First-principles data

With SevenNet-0 (machine-learned potential), we obtain for Zn2Cd3Se3Te2 [R3m] an elastic stiffness constant C44 of 11.16 GPa, a ν (Hill average) of 0.358, a polycrystalline P-wave velocity of 3.326 km/s, a polycrystalline transverse sound velocity of 1.564 km/s and a Debye temperature from elastic constants of 169.3 K.
Calculations on Be2SnPbBi4 [I-4] with PET-OMAD-S (machine-learned potential) yield an elastic stiffness constant C44 of 24.26 GPa, a ν (Hill average) of 0.313, a polycrystalline P-wave velocity of 2.879 km/s, a polycrystalline transverse sound velocity of 1.502 km/s and a Debye temperature from elastic constants of 159.7 K.
With PET-OMAD-S (machine-learned potential), we obtain for TaRh2Al5 [I4/mmm] (under 6 GPa) an elastic stiffness constant C44 of 110.2 GPa, a ν (Hill average) of 0.280, a polycrystalline P-wave velocity of 6.133 km/s, a polycrystalline transverse sound velocity of 3.389 km/s and a Debye temperature from elastic constants of 466.3 K.
With SG4, we obtain for CsBaBi [P4/nmm] (at 3 GPa) an elastic stiffness constant C44 of -0.59 GPa.